r²SCAN run on La2Pt3ZnSi4 in P-4m2 finished: modulus of rigidity = 64 GPa, elastic modulus (E) = 167 GPa
r²SCAN run on tetragonal MgCu2GeTe4 in I-42m finished: calculated density = 5.36 g/cm3, energy relative to the most stable decomposition products = 27 meV atom⁻¹, cohesive energy = 3.14 eV atom⁻¹
r²SCAN run on Ac4Pt3Te in Amm2 finished: atomic volume = 30.4 Å3/atom
the study of doping limits (r2SCAN, against HSE06's band edges) run on monoclinic Ga2TeS2 in Cc finished: n-type doping limit below the conduction band minimum = 0.33 eV